At the rev-vdW-DF2 level, ruthenium(III) iodide in P6₃/mcm (+1.5% shear strain between [0001] and [1-100]) shows a DOS within ~0.2 eV of EF of 0.958 states/eV per atom, an E_strain of 0.116 meV per atom and a τ_shear of 0.080 GPa.
According to r2SCAN meta-GGA, the platinum germanide Pt₂Ge₃ in P6₃/mmc has a DOS within ~0.2 eV of EF of 0.344 states/eV per atom.
At the HSE12 level, the rhodium germanide Rh₈Ge in I4/mmm shows a DOS within ~0.2 eV of EF of 0.802 states/eV per atom.
According to MS-PBEl, iron(II) sulfide in P6₃/mmc has a DOS within ~0.2 eV of EF of 0.709 states/eV per atom.
At the r2SCAN+SOC level, Sr2ZrTaO6 in Fm-3m (-0.5% uniaxial strain along [110]) shows a DOS within ~0.2 eV of EF of 0.197 states/eV per atom.
According to WC, MoSi2 in P4/mmm (on the lattice of FeSi2) has a DOS within ~0.2 eV of EF of 0.654 states/eV per atom and a Fermi velocity averaged over the Fermi surface of 3.772 10⁵ m/s.
At the DFT-LDA level, La₃B₂C₂As₂ in C2/m shows a DOS within ~0.2 eV of EF of 0.291 states/eV per atom.
At the HISS level, V₂IrRh intermetallic in Cmmm (+1.8% shear strain between [100] and [001]) shows a DOS within ~0.2 eV of EF of 0.157 states/eV per atom.
According to mBEEF, ScPt₂Pb intermetallic in Cmcm has a DOS within ~0.2 eV of EF of 0.456 states/eV per atom.
According to rVV10, RhNi₄ intermetallic in I4/mmm has a DOS within ~0.2 eV of EF of 1.583 states/eV per atom, a spin polarization P close to the Fermi level of -61.84 %, a modulus of rigidity (Hill average) of 93.85 GPa, a polycrystalline Young's modulus (Hill) of 243.0 GPa, an elastic modulus C11 of 333.6 GPa and an elastic modulus C12 of 104.1 GPa.
At the LAK level, the barium strontium mercury antimonide BaSrHg₂Sb₂ in P3̄m1 shows a DOS within ~0.2 eV of EF of 0.311 states/eV per atom.
At the r2SCAN+D3(BJ)-ATM level, Nb₃Ru₄In intermetallic in R3̄m (-1.5% biaxial strain in the (0001) plane) shows a DOS within ~0.2 eV of EF of 0.973 states/eV per atom, an E_strain of 8.272 meV per atom and a mean biaxial stress (tension positive) of -5.734 GPa.
According to DFT (PBEsol), BaSrSn4 in P2/m has a DOS within ~0.2 eV of EF of 0.102 states/eV per atom.
According to DFT (PBEsol), the hafnium zirconium tantalum sulfide HfZrTaS₆ in P3m1 has a DOS within ~0.2 eV of EF of 0.280 states/eV per atom.
According to HSE12s, TiOsFeAl in F-43m (+1.2% biaxial strain in the (001) plane) has a DOS within ~0.2 eV of EF of 0.211 states/eV per atom, a spin polarization P close to the Fermi level of 84.02 % and a largest single-site spin moment (m_max) of 3.341 Bohr magnetons.
According to HSE06 hybrid DFT, Y4Rh3Pt in P4/mmm has a DOS within ~0.2 eV of EF of 0.362 states/eV per atom.
At the DFT (PBEsol) level, VRu₈ intermetallic in I4/mmm shows a DOS within ~0.2 eV of EF of 1.169 states/eV per atom.
At the DFT (PBEsol) level, Au8In in I4/mmm (-2.25% uniaxial strain along [110], other dimensions held) (remark: doubtful) shows a DOS within ~0.2 eV of EF of 0.323 states/eV per atom.
According to r2SCAN+D3(BJ), AgSb2S4 in R-3m has a DOS within ~0.2 eV of EF of 0.443 states/eV per atom.
According to DFT-LDA, TiCo₅ intermetallic in F4̄3m (+0.75% biaxial strain in the (001) plane) has a DOS within ~0.2 eV of EF of 1.387 states/eV per atom, a spin polarization P close to the Fermi level of -61.22 %, a largest single-site spin moment (m_max) of 1.631 Bohr magnetons, a magnetocrystalline anisotropy energy (positive for an easy axis) of -0.006 meV per atom, a magnetocrystalline anisotropy constant K (K > 0 for an easy axis) of -0.094 MJ/m³ and an orbital magnetic moment μL of the most magnetic species of 0.061 Bohr magnetons.
At the DFT-LDA level, PdNi₄In intermetallic in P6̄m2 shows a DOS within ~0.2 eV of EF of 1.486 states/eV per atom, a spin polarization P close to the Fermi level of -41.23 % and a largest single-site spin moment (m_max) of 0.330 Bohr magnetons.
According to mBEEF, MnGa₂Al₆ intermetallic in P6̄2m (remark: doubtful) has a DOS within ~0.2 eV of EF of 0.290 states/eV per atom.
At the r2SCAN meta-GGA level, NbAu intermetallic in P4/mmm (-1% biaxial strain in the (001) plane) shows a DOS within ~0.2 eV of EF of 0.811 states/eV per atom, a Fermi velocity averaged over the Fermi surface of 5.595 10⁵ m/s and a mean biaxial stress (tension positive) of -1.575 GPa.
At the DFT (PBEsol) level, D019 Co₃Mo in P6₃/mmc (-3% uniaxial strain along [1-100], other dimensions held) shows a DOS within ~0.2 eV of EF of 0.879 states/eV per atom, a spin polarization P close to the Fermi level of 2.99 %, a largest single-site spin moment (m_max) of 0.269 Bohr magnetons, an E_strain of 17.06 meV per atom and a longitudinal stress in uniaxial tension (+) or compression (−) of -16.80 GPa.
According to DFT (PBEsol), AgLaSbF in P4/nmm (-2% uniaxial strain along [001]) has a DOS within ~0.2 eV of EF of 0.035 states/eV per atom, an E_strain of 1.184 meV per atom and a longitudinal stress in uniaxial tension (+) or compression (−) of -0.818 GPa.
According to r2SCAN+SOC, Sc3SnO in Pm-3m has a DOS within ~0.2 eV of EF of 0.951 states/eV per atom.
At the optB88-vdW level, Hf5ScRh4 in P4/mmm shows a DOS within ~0.2 eV of EF of 0.967 states/eV per atom.
According to DFT-LDA, LaAu₄Al₃ intermetallic in P4/mmm (on the lattice of LaAu4Ga3) (remark: doubtful) has a DOS within ~0.2 eV of EF of 0.529 states/eV per atom.
At the HSE03 level, Mg₂RhAl₃ intermetallic in R3̄m (at 15 GPa) shows a DOS within ~0.2 eV of EF of 0.263 states/eV per atom.
At the WC level, Sr₂Pt₃LiBi₄ intermetallic in P4̄m2 shows a DOS within ~0.2 eV of EF of 0.387 states/eV per atom.
At the DFT-LDA level, the molybdenum indium oxide MoInO₂ in R3̄m shows a DOS within ~0.2 eV of EF of 0.458 states/eV per atom and a Fermi velocity averaged over the Fermi surface of 5.758 10⁵ m/s.
At the HSE06 hybrid DFT level, IrCo5Ag2 in Amm2 (+1% uniaxial strain along [001], other dimensions held) shows a DOS within ~0.2 eV of EF of 0.276 states/eV per atom, a spin polarization P close to the Fermi level of -35.37 % and a largest single-site spin moment (m_max) of 2.291 Bohr magnetons.